First-principles data

crystal & space group & case & theory & remark & result \\
\hline
Hf7AlC2N2 & Pmm2 & - & DFT-LDA & - & DOS within ~0.4 eV of E_F 0.499 states/eV per atom \\
ordered Sr₂Ir₂GaSi₀.₅Ge₀.₅ & I4mm & - & DFT (PBEsol) & - & DOS within ~0.4 eV of E_F 0.486 states/eV per atom \\
ordered Zn₀.₂₅Hg₀.₇₅P₂ & C2/m & biaxially strained by +0.75% in the (100) plane & MS-PBEl & doubtful: a label or description may not fit the structure that was computed & DOS within ~0.4 eV of E_F 0.157 states/eV per atom \\
TaSn₃SSe₇ & P3m1 & (0001) biaxial strain, ε_∥ = +1%, ε_⊥ = 0 & HSE06+D3(BJ) & - & DOS within ~0.4 eV of E_F 0.165 states/eV per atom; strain energy per atom 2.396 meV atom⁻¹; avg. in-plane stress (+ = tension) 1.613 GPa \\
HfZr₂PdNi₃Sb₄ & Pm & - & r2SCAN meta-GGA & - & DOS within ~0.4 eV of E_F 0.443 states/eV per atom \\
FePb₄ & P4/mcc & - & HSE06 hybrid DFT & doubtful & DOS within ~0.4 eV of E_F 0.396 states/eV per atom; highest Γ-point phonon frequency of the simulation cell 165.2 1/cm \\
Cu₆SiO₈ & F-43m & - & DFT (PBEsol) & - & DOS within ~0.4 eV of E_F 0.605 states/eV per atom; degree of spin polarisation around E_F 9.32 %; largest on-site spin moment 0.419 μ_B \\
CrAu₂Ni & I-4m2 & - & TASK & - & DOS within ~0.4 eV of E_F 0.773 states/eV per atom; degree of spin polarisation around E_F -24.49 %; largest on-site spin moment 3.876 μ_B \\
La₄PdPt₃Si₄ & P1 & P1 configuration & DFT (PBEsol) & - & DOS within ~0.4 eV of E_F 0.668 states/eV per atom; energy per atom referenced to the C2 atomic arrangement 0.175 meV atom⁻¹ \\
CrZr₂NbN₄ & I-4m2 & AFM, alternating (001) planes & OFR2 & - & DOS within ~0.4 eV of E_F 0.366 states/eV per atom; largest on-site spin moment 2.825 μ_B \\
C₁₂H₁₆Cl₂AuN₄O₂ & P-1 & 4 GPa & r2SCAN+D4 & doubtful: the average over energy may be far from the value at the Fermi level itself, and can even change the other way & DOS within ~0.4 eV of E_F 0.072 states/eV per atom \\
Nb₄O₅ & P4₂/nmc & (110) biaxial strain, ε_∥ = -2.4%, ε_⊥ = 0 & r2SCAN meta-GGA & - & DOS within ~0.4 eV of E_F 0.260 states/eV per atom; strain energy per atom 26.99 meV atom⁻¹; avg. in-plane stress (+ = tension) -15.54 GPa \\
ZrCoSi & Pnma & biaxially strained by -1.2% in the (010) plane & rev-vdW-DF2 & - & DOS within ~0.4 eV of E_F 0.710 states/eV per atom \\
Au₆In₅ & C2/m & [100] axis strained by -4.5%, remaining dimensions unchanged & DFT (PBEsol) & - & DOS within ~0.4 eV of E_F 0.318 states/eV per atom; strain energy per atom 23.69 meV atom⁻¹; stress along the uniaxial loading direction (positive for tension) -8.978 GPa \\
Al7Ni5 & Pmm2 & - & r2SCAN meta-GGA & - & DOS within ~0.4 eV of E_F 0.448 states/eV per atom \\
Tl-2212 (Ba₂CaCu₂Tl₂O₈) & - & 16 GPa & WC & - & DOS within ~0.4 eV of E_F 0.154 states/eV per atom \\